First-principles data

Calculations on Ir2RhCo2 (space group No. 63) with optB88-vdW (remark: doubtful: it includes the strain energy of another functional's geometry) yield a mixing energy relative to Rh3Co2 and Ir3Co2 in the I4/mmm structure of -10.01 meV per atom.